Simulation summary

NaLuPdO₃ (#12); DFT-r2SCAN; mean net atomic charge of Na from Bader analysis 0.88 e; mean net atomic charge of Lu from Bader analysis 2.19 e; mean net atomic charge of Pd from Bader analysis 0.76 e; mean net atomic charge of O from Bader analysis -1.27 e